Calculated properties

Within r2SCAN, V<sub>4</sub>SnO<sub>12</sub> (P-1) (remark: without LO-TO splitting) is found to have a highest-frequency Γ mode without LO–TO splitting of 1074 1/cm.